Calculated properties

When IrLaAs2 in R-3m, #166 is calculated with HSE06, the calculated band gap is 0.00 eV.

We ran r2SCAN+rVV10 shifted to the HSE06 gap on Sn5Tl4S12 in P-1, #2 and found that its refractive index at 589 nm (along a) is 2.92, its refractive index at 589 nm (at 21° from b) is 2.98 and its refractive index at 589 nm (nearly perpendicular to the ab plane) is 3.04.

We ran r2SCAN+U shifted to the HSE06 gap on Ba2FeHP4O14 in P1, #1 and found that its refractive index at 589 nm (at 38° from b) is 1.69, its refractive index at 589 nm (at 35° from c) is 1.72 and its refractive index at 589 nm (at 48° from a) is 1.73.

We ran r2SCAN+rVV10 shifted to the HSE06 gap on Pu2YLi3Te6 in C2/m, #12 and found that its refractive index at 589 nm (at 10° from c) is 2.93, its refractive index at 589 nm (at 19° from a) is 3.12 and its refractive index at 589 nm (at 17° from b) is 3.17.

When ThPb in I41/amd is calculated with r2SCAN, the reflectance (450 nm) is 58 %, the reflectance (550 nm) is 59 %, the reflectance (633 nm) is 58 % and the reflectance (650 nm) is 58 %.

When C22H28Br2N4O2PdS2 in P-1, #2 is calculated with r2SCAN+rVV10, the mean Bader charge (N) is -1.31 e, the mean Bader charge (H) is 0.11 e, the mean Bader charge (Pd) is 0.42 e, the mean Bader charge (C) is 0.22 e, the mean Bader charge (O) is -1.21 e and the mean Bader charge (S) is 0.10 e.

When RhFe5 in Cmmm, #65 is calculated with r2SCAN, the magnetisation is 2.34 T and the spin polarisation at Fermi level is -59 %.

When C5H6N2O4 in P-1 is calculated with r2SCAN+rVV10, the electron mass (at 2° from a) is 1.3 m_e and the electron mass (at 13° from the normal to the ab plane) is 16 m_e.